{"formula": "β-Si3N4(0001) with 6.0 NH2 and 6.0 NH per nm²", "case": "band of the symmetric N-H stretch of weakly hydrogen-bonded NH2 bonded to Si (the lower in wavenumber of 2 such; 2 modes per cell) at the reacting site after the step N-H* + MoCl5 → N-MoCl4* + HCl, 1.5 nm² cell", "xc": "PBEsol", "remark": "such values missed their lab check in r2SCAN+rVV10; the product may have lower forms", "intensity-weighted average harmonic wavenumber [cm-1]": 3330}
{"formula": "(110)-oriented silicon with hydrogen surface termination outside the reaction site", "case": "gain peak (mostly the Ge-H stretch of GeH bonded to Ge and two Si) in the infrared difference spectrum (after less before, reacting groups only, field normal to the surface, 20 cm-1 line width) of the step Si2H6(g) → Si2H5* + H* (at two bonded surface atoms (bare Ge and bare Ge)), 1.3 nm² cell", "xc": "r2SCAN+rVV10", "remark": "the product may have lower forms", "harmonic vibrational frequency [cm-1]": 2054}
{"formula": "α-cristobalite SiO2(101) slab bearing 4.9 single silanols (≡Si-OH) per square nanometer of surface", "case": "band of the antisymmetric C-H stretch of CH3 bonded to N (the higher in wavenumber of 2 such; one mode per cell) at the reacting site after the step O-Hf(C5H5)(NMe2)2* → O-HfH(C5H5)(NMe2)* + MeN=CH2 (earlier: HfCp(NMe2)3 binds at O-H and loses NMe2 as HNMe2), 1.6 nm² cell", "xc": "rev-vdW-DF2", "remark": "such values missed their lab check in r2SCAN+rVV10; the product may have lower forms", "harmonic vibrational frequency [cm-1]": 3031}
{"formula": "4H-SiC", "sg": "P63mc", "case": "vanadium (V, which isn't a vacancy) on Si's site next to interstitial H, 4H polytype, charge 0, Cs symmetry, local vibrational mode: the 3rd highest of 3, in a phonon gap", "xc": "RPBE at r2SCAN's lattice", "remark": "its lab check passed, but had no case like this", "harmonic frequency [cm-1]": 637}